First-principles data

[HSE06 on r²SCAN geometries] non-crystalline InGaZnO4 formed by cooling at 270 kelvin per picosecond, Ga atom (bonded to 5 O; to 4 O without the defect; 3.57 Å from the defect) at interstitial H (charge -1; as a hydroxyl; nearest metals Zn at 2.4 Å, Ga at 2.4 Å, Ga at 2.8 Å, Ga at 3.4 Å and Ga at 3.6 Å) (remark: such values missed their lab check; a learned potential made the glass; metals trap two of the electrons, and in HSE06 such forms are almost never as stable as charge +1; includes a lasting rearrangement of the glass): ⁷¹Ga quadrupolar coupling constant C_Q = -26.3 MHz